DFT results

amorphous SiO2 with 4.1 OH per nm², reaction O-H* + Ru(EtCp)2 → O-Ru(EtCp)* + EtCpH (Ru(EtCp)2 = bis(ethylcyclopentadienyl)ruthenium) at a full inhibitor layer of butyltrihydroxysilane (bound by Si(nBu)(OH)3 + H* → SiC4H11O2* + H2O; 2.8 per nm²), less one molecule per cell,, 1.45 nm² cell, gas at 10 Pa; transition-state theory on r2SCAN+rVV10 (remark: not checked against measurements; an unconfirmed saddle; one patch of a glass that a learned potential made; the slab has a lower form; with estimated vibrations); Arrhenius activation energy for reaction from the adsorbed state (250 °C): 2.12 eV; log10 A (s⁻¹), reaction from the adsorbed state, 250 °C: 11.1; log10 of the first-order rate constant for reaction of the adsorbed species, in s⁻¹, at 250 °C: -9.4; log10 of the back-reaction rate constant in s⁻¹ at 250 °C: 5.4; log10 of the reactive sticking coefficient at 250 °C: -18.7